Calculated properties

Calculations on tetragonal BaTiO3 (P4mm) with WC yield an energy relative to the Amm2 structure of 0.72 meV/atom. With LDA (VWN), we obtain for Pb2SSe (P4/mmm) (remark: doubtful: it includes the strain energy of another functional's geometry) an energy relative to the Amm2 structure of -37.01 meV/atom. Calculations on BaSrZr2O6 (Cmmm, no. 65) with SevenNet-0 (machine-learned potential) yield an energy relative to the Amm2 structure of -4.70 meV/atom. With r2SCAN, we obtain for NaLaZr2O6 (Imm2) an energy relative to the Amm2 structure of -24.52 meV/atom. With WC, we obtain for tetragonal potassium niobate (remark: doubtful: it includes the strain energy of another functional's geometry) an energy relative to the Amm2 structure of 2.29 meV/atom.